First-principles data

## NO adsorbed on Ru(0001) precovered with 1.9 (MeCp) per nm², 1.59 nm² cell
r²SCAN+rVV10//rev-vdW-DF2 results
remark: the same calculation in rev-vdW-DF2 missed its lab check on clean surfaces; the clean surface's cell may differ in width
weakening of adsorption relative to the clean surface (positive if weaker): -0.15 eV